Q: What does r²SCAN+rVV10 give for an isolated Au adatom at a close-packed step edge of Ag(100)?
A: The closest Ag contact distance at the base of the step is 2.73 Å, the atoms-in-molecules (Bader) charge at the step foot is -0.36 e and the Hirshfeld local magnetic moment magnitude at the bottom of the step is 0.00 μ_B.